DFT results

r2SCAN+rVV10 predicts that the etch step (*N)2SiF2 + H(g) → (*N)SiF2• + *NH (H• breaking the Si-N back bond, from the N side; once the site has reacted with 1 HF; the site also has a dative bond to *NH2) on β-Si3N4(0001) with 6.0 F and 6.0 NH per nm² (1.50 nm² cell) has a bond length d_N–H in the product for the bond formed in the reaction of 1.02 angstrom.